Calculated properties

Nb5PtRu6 (Immm) was studied in r²SCAN, where its formation energy per atom equals -0.3 eV per atom.
Within GGA-PBEsol, Bi3K2Mg4Rb2Sb (I4mm) is found to have a formation energy per atom of -0.5 eV per atom.
Within MACE-MPA-0 (machine-learned potential), CuInPd2Sc4 (R-3m) is found to have a formation energy per atom of -0.6 eV per atom.
Within BEEF-vdW, BaLa2Mg3 (P4/mmm) (remark: doubtful: it includes the strain energy of another functional's geometry) is found to have a formation energy per atom of -0.1 eV per atom.